[r2SCAN+U] CaMn2Cm2Ti2O12 (P1): conduction-band effective mass = 1.10 m₀
[r2SCAN+U] sodium thallium vanadium fluoride (NaTl2V3F12) (R-3m, No. 166): distance between the nearest vanadium and fluorine atoms = 1.89 Å, distance between the nearest sodium and fluorine atoms = 2.40 Å, distance between the nearest thallium and fluorine atoms = 2.68 Å
[r2SCAN meta-GGA] La2CoPd (Amm2): average volume per atom = 24.3 Å^3/atom
[HSE06 hybrid DFT] WMo3Te2Se2S4 (P3m1): calculated E_gap with SO coupling = 0.00 eV
[r2SCAN meta-GGA] double perovskite strontium zinc tungstate (P21/c, No. 14): m*_DOS (electrons) = 3.4 m₀, electron effective density of states (Nc) at 300 K = 1.6e+20 cm⁻³, energy separation to the next conduction band = 0.00 eV, hole effective mass mp* = 1.1 m₀, effective hole mass for density of states calculations = 3.8 m₀, effective density of states in the valence band at 300 K = 1.9e+20 cm⁻³
[r2SCAN+U] Cl6Cu4FMn (F-43m, No. 216): magnetization M = 0.33 μ_B/atom
[r2SCAN meta-GGA] La-Y-Mg compound La2YMg5 (I4/mmm, No. 139): unscreened free-carrier plasma energy ħω_p = 2.92 eV, smallest principal Drude plasma energy ħω_p = 2.43 eV, lowest plasmon excitation energy = 10.89 eV, Q_LSP (−ε′/ε″) at 633 nm = 0.25, solar absorptivity of the opaque material = 38 %, light transmittance τv of a 10 nm layer = 23 %
[r2SCAN+rVV10] Rb2CuBr3Cl (Immm): magnetization M = 0.12 μ_B/atom
[r2SCAN+rVV10] barium bismuth arsenide (Ba3BiAs4) (Immm, No. 71): C11 = 59.3 GPa, C12 = 27.3 GPa, C13 = 22.7 GPa, C22 = 83.7 GPa, C23 = 41.1 GPa, C33 = 69.6 GPa
[r2SCAN meta-GGA] Ti-Rh-Cd compound TiRh2Cd (P4/mmm, No. 123): absorptive part of the interband relative permittivity at 0.5 eV = 45, absorptive part of the interband relative permittivity at 0.75 eV = 45, absorptive part of the interband relative permittivity at 1 eV = 38, absorptive part of the interband relative permittivity at 1.25 eV = 35, absorptive part of the interband relative permittivity at 1.5 eV = 34, absorptive part of the interband relative permittivity at 2 eV = 23
[r2SCAN meta-GGA] Sc-Ni-Rh-Al compound ScNiRhAl (F-43m, No. 216): Sc 3d partial density of states at the Fermi level per eV per Sc atom = 0.47, Ni 3d partial density of states at the Fermi level per eV per Ni atom = 0.82, Rh 4d partial density of states at the Fermi level per eV per Rh atom = 0.61, Al 3p partial density of states at the Fermi level per eV per Al atom = 0.47
[r2SCAN meta-GGA] Ti2Ir3Pt3 (Pmmm): Ti-site Vzz = 0.68 ×10²¹ V/m², EFG asymmetry parameter η at the Ti site = 0.91, magnitude of the Ti quadrupole coupling constant = 4.04 MHz, maximum titanium nuclear quadrupole resonance (NQR) frequency = 0.789 MHz